DFT results

When CdZn2S3 in Cc is calculated with r2SCAN meta-GGA, the isochoric specific heat at 298 K is 0.402 J/(g K). When NdCrS3 in Pnma is calculated with r2SCAN meta-GGA, the isochoric specific heat at 298 K is 0.385 J/(g K). When thulium phosphate in I4_1/amd is calculated with r2SCAN meta-GGA, the isochoric specific heat at 298 K is 0.373 J/(g K). We ran r2SCAN meta-GGA on Ca4DyO(BO3)3 in Cm and found that its isochoric specific heat at 298 K is 0.598 J/(g K). When MnP4 in Cc is calculated with r2SCAN meta-GGA, the isochoric specific heat at 298 K is 0.551 J/(g K). We ran r²SCAN+U on NaNi(SO4)F in C2/c and found that its isochoric specific heat at 298 K is 0.712 J/(g K). When BiInSe2 in R3m is calculated with r²SCAN+rVV10, the isochoric specific heat at 298 K is 0.204 J/(g K). We ran r²SCAN+rVV10 on germanium monoxide in Pmn2_1 and found that its isochoric specific heat at 298 K is 0.463 J/(g K). We ran r²SCAN+U on Mg14NiMnO16 in Pmmm and found that its isochoric specific heat at 298 K is 0.841 J/(g K). When YMnInSe3 in P2_1/m is calculated with r²SCAN+rVV10, the isochoric specific heat at 298 K is 0.291 J/(g K). When cesium hexafluorocobaltate(IV) in Fm-3m is calculated with r²SCAN+U, the isochoric specific heat at 298 K is 0.432 J/(g K). We ran r²SCAN+U on Ca2BiMnO6 in Cmc2_1 and found that its isochoric specific heat at 298 K is 0.448 J/(g K).